DFT results

Calculations on tetragonal GeSi2 (I-4m2, #119) with r²SCAN+rVV10 yield an E_f of 0.01 eV/atom. Calculations on Co3PtSi4 (R3) with MACE-MPA-0 (machine-learned potential) yield a G_H of 78.90 GPa, an isotropic Young's modulus in the Voigt–Reuss–Hill (VRH) scheme of 212.3 GPa, a C11 of 337.7 GPa, a C12 of 174.7 GPa, a C13 of 166.7 GPa and a C33 of 368.5 GPa.